With r2SCAN+rVV10, we obtain for ZrO2:Gd,Si (antipolar Pbca, Gd = 6.25% of cations, Si = 3.12% of cations, compensating V_O = 1.56% of O sites) (0 GPa, Zr29Gd2SiO63 quasirandom supercell, single configuration) an average effective coordination number of Gd of 6.8, a mean bond length around Gd of 2.305 angstrom, an average effective coordination number of Zr of 6.6, a mean bond length around Zr of 2.144 angstrom, an average effective coordination number of Si of 4.0 and a mean bond length around Si of 1.683 angstrom. With r2SCAN+rVV10, we obtain for the 8-formula-unit anatase TiO2 cell containing 2 Gd_Ti and 1 oxygen vacancy (V_O) (lowest in energy of the arrangements tried, cell shape and volume relaxed, space group P1) (remark: not checked against measurements; the anatase cell is probably only metastable; the anatase cell is partly reconstructed) an effective CN of Gd atoms of 7.3, a maximum deviation of gadolinium from its ideal crystallographic position of 1.15 angstrom and a maximum deviation of oxygen from its ideal crystallographic position of 1.51 angstrom. Calculations on Pca2₁ Hf0.5Zr0.5O2 with 12.5% Gd on cation sites, compensated by vacancies on 3.12% of O sites ((001) growth plane, +2% biaxial strain, disorder represented by a single quasi-random Hf14Zr14Gd4O62 supercell) with r2SCAN+rVV10 yield an average effective coordination number of Gd of 6.7, a mean bond length around Gd of 2.337 angstrom, an average effective coordination number of Hf of 6.4, a mean bond length around Hf of 2.132 angstrom, an average effective coordination number of Zr of 6.4 and a mean bond length around Zr of 2.152 angstrom. With r2SCAN+rVV10, we obtain for tetragonal (P42/nmc) Hf0.5Zr0.5O2 with Gd on 6.25% of the cation sites and compensating vacancies on 1.56% of the O sites (clamped to the polar phase's (001) plane at +2% biaxial strain, in its own lowest orientation, one quasi-random Hf15Zr15Gd2O63 cell) (remark: the tetragonal cell is distorted, and is tetragonal only on average) an average effective coordination number of Gd of 6.6, a mean bond length around Gd of 2.306 angstrom, an average effective coordination number of Hf of 6.4, a mean bond length around Hf of 2.115 angstrom, an average effective coordination number of Zr of 6.5 and a mean bond length around Zr of 2.132 angstrom. Calculations on gadolinium and tantalum co-doped HfO2, monoclinic P21/c polymorph, 3.12% and 3.12% of cation sites respectively (0 GPa, Hf30GdTaO64 quasirandom supercell, single configuration) with r2SCAN+rVV10 yield an average effective coordination number of Gd of 6.8, a mean bond length around Gd of 2.273 angstrom, an average effective coordination number of Hf of 6.7, a mean bond length around Hf of 2.127 angstrom, an average effective coordination number of Ta of 6.6 and a mean bond length around Ta of 2.044 angstrom. Calculations on O-deficient, Gd-doped monoclinic ZrO2 (P21/c), 6.25% of cation sites holding Gd and 1.56% of O sites empty for charge neutrality (Zr30Gd2O63 SQS supercell, one configuration, matched to the polar phase's (001) plane at +3% biaxial strain, own lowest-energy orientation) with r2SCAN+rVV10 yield an average effective coordination number of Gd of 6.8, a mean bond length around Gd of 2.307 angstrom, an average effective coordination number of Zr of 6.5, a mean bond length around Zr of 2.143 angstrom, an average effective coordination number of O of 3.4 and a mean bond length around O of 2.152 angstrom. With r2SCAN+rVV10, we obtain for the polar Pca2₁ phase of ZrO2 with 3.12 cat.% Gd and 3.12 cat.% Ta (0 GPa, Zr30GdTaO64 quasirandom supercell, single configuration) an average effective coordination number of Gd of 6.8, a mean bond length around Gd of 2.290 angstrom, an average effective coordination number of Zr of 6.7, a mean bond length around Zr of 2.146 angstrom, an average effective coordination number of Ta of 6.5 and a mean bond length around Ta of 2.046 angstrom. Calculations on monoclinic (P21/c) HfO2 with Gd on 6.25% of the cation sites and compensating vacancies on 1.56% of the O sites (clamped to the polar phase's (111) plane at +3% biaxial strain, in its own lowest orientation, one quasi-random Hf30Gd2O63 cell) with r2SCAN+rVV10 yield an average effective coordination number of Gd of 6.7, a mean bond length around Gd of 2.293 angstrom, an average effective coordination number of Hf of 6.6, a mean bond length around Hf of 2.124 angstrom, an average effective coordination number of O of 3.3 and a mean bond length around O of 2.129 angstrom.